Computed values

Compound  Space group  System  Method  Remark  top zone-centre optical mode [cm-1]
rhombohedral ordered AlSb0.8As0.2  R3m  -  SevenNet-l3i5 (machine-learned potential)  without LO-TO splitting  317
monoclinic In5N2Sb2As  C2  -  PET-MAD-S 1.6 (machine-learned potential)  without LO-TO splitting  482
monoclinic ordered Hf0.5Ti0.5WO4  P2/m  -  MACE-MPA-0 (machine-learned potential)  doubtful: it relaxed to a cell whose proportions differ from the given one's by over 8%; without LO-TO splitting  671
α-LiAlO2  -  -1% uniaxial strain along [0001]  PBE  without LO-TO splitting  704
trigonal ordered Cd0.5Hg0.5S0.5Se0.5  P3m1  -  optB88-vdW  without LO-TO splitting  242
trigonal ZrSSe  P3m1  +2.4% uniaxial strain along [11-20]  optB88-vdW  without LO-TO splitting  300
tetragonal CuZnO2  P-4m2  -  PBEsol  without LO-TO splitting  514
MoWS6  P4mm  -  PET-MAD-S 1.6 (machine-learned potential)  doubtful: it relaxed to a cell whose proportions differ from the given one's by over 8%; without LO-TO splitting  531
cubic double perovskite Cs2NaBiF6  -  -  PET-MAD-S 1.6 (machine-learned potential)  without LO-TO splitting  441
HfS2  -  nanosheet, on the lattice of PtS2  PBE  without LO-TO splitting  329
rhombohedral ZrSi4C5  R3m  -  PET-OMat-S (machine-learned potential)  without LO-TO splitting  867
AlN  -  sheet  r2SCAN  without LO-TO splitting  895